First-principles data

According to r²SCAN on r²SCAN+rVV10 geometries, a surface Si atom (bonded to F and 2 O, and to O of the adsorbate; 1.5 Å below the adsorbate-free surface's top heavy atom) beside adsorbed atomic O on fluorine-terminated (101) surface of α-cristobalite SiO2 with 4.9 F atoms/nm² (areal coverage of 0.61 per square nanometer) (remark: a bond of the surface opens) has a Si Bader charge (ground state) of 3.23 e and a q_Bader(Si) with the core hole (hole charge included) of 3.51 e.
According to r²SCAN on r²SCAN+rVV10 geometries, a surface Si atom (bonded to 3 Si, and to Br of the adsorbate; 0.3 Å below the adsorbate-free surface's top heavy atom; one of 2 alike) beside reacted Br2 (split into 2 × Br (on Si)) on clean (100) surface of silicon with p(2×2) ordering of buckled dimers (areal coverage of 0.85 per square nanometer) (remark: other products may be lower) has a Si Bader charge (ground state) of 0.49 e, a q_Bader(Si) with the core hole (hole charge included) of -0.70 e and an initial-state Si 2p3/2 CLS range over like atoms (max − min) of 0.27 eV.
At the r2SCAN level, C on N's site next to interstitial O in β-Si3N4 (P63/m) (charge -1, on the N site with 3 Si at 1.73 to 1.74 Å) shows an average Bader charge of 3 Si atoms 2.1 Å from the defect center of 3.00 e, a Bader charge of one Si atom 2.2 Å from the defect center of 3.10 e, an average Bader charge of 2 N atoms 2.5 Å from the defect center of -2.29 e, an average Bader charge of 2 N atoms 2.8 Å from the defect center of -2.31 e, an average Bader charge of 3 N atoms 3.2 Å from the defect center of -2.31 e and an average Bader charge of 2 N atoms 3.5 Å from the defect center of -2.32 e.
According to r2SCAN, a F–P defect pair (F_{C}–P_{C}) in 4H-silicon carbide (polytype 4H, defect charge 0, C position with 4-fold Si coordination at 1.89 Å) has a Bader charge of one Si atom 1.6 Å from the defect center of 1.75 e, a Bader charge of one Si atom 2.4 Å from the defect center of 2.68 e, a Bader charge of one C atom 2.5 Å from the defect center of -2.76 e, a Bader charge of one Si atom 2.5 Å from the defect center (lower value of the 2 types at that distance) of 1.85 e, a Bader charge of one Si atom 2.5 Å from the defect center (higher value of the 2 types at that distance) of 2.87 e and a Bader charge of one C atom 2.7 Å from the defect center of -2.65 e.
At the r²SCAN on r²SCAN+rVV10 geometries level, a Si atom (in H4NSi3; bonded to 2 H and N, and to Ru of the surface) of reacted trisilylamine (split into H4NSi3 (on Al and Ru) and 5 × H (on Ru)) on bare RuAl(110) (coverage 1.00 per nm²) (remark: other products may be lower) shows a Si Bader charge (ground state) of 2.19 e, a q_Bader(Si) with the core hole (hole charge included) of 1.42 e and a Bader electrons gained by the adsorbate upon core-hole creation (overestimates the charge transfer) of 1.16.
At the r²SCAN on r²SCAN+rVV10 geometries level, a surface Si atom (bonded to 4 Ni and Si, and to Pt of the adsorbate; 0.3 Å above the adsorbate-free surface's top heavy atom) beside reacted Pt(MeCp)Me3 (split into C8H13Pt (on Si) and CH3 (on Si)) on clean NiSi(010) surface (indexed in Pnma with b as the shortest axis) (areal coverage of 0.89 per square nanometer) (remark: the thin slab distorts; the surface is metastable, as it has a lower form; other products may be lower) shows a Si Bader charge (ground state) of 0.69 e and a q_Bader(Si) with the core hole (hole charge included) of -0.20 e.
At the r2SCAN level, a substitutional La impurity at the Hf site in hafnon (hafnium silicate) (charge -1, atom: Si with 4 O at 1.61 to 1.63 Å, 3.1 Å from the defect) shows a net Bader charge on Si in the ground state of 3.19 e and a shift in the QTAIM atomic charge of Si from its value in the defect-free crystal of 0.00 e.
According to r²SCAN on r²SCAN+rVV10 geometries, a Si atom (in CH3Cl2Si; bonded to C and 2 Cl, and to Co of the surface) of reacted SiMeCl3 (split into CH3Cl2Si (on Co and Si) and Cl (on Co and Si)) on clean CoSi2(111) surface with Si–Co–Si trilayer termination (areal coverage of 0.91 per square nanometer) (remark: other products may be lower) has a Si Bader charge (ground state) of 1.96 e, a q_Bader(Si) with the core hole (hole charge included) of 1.12 e and a Bader electrons gained by the adsorbate upon core-hole creation (overestimates the charge transfer) of 1.04.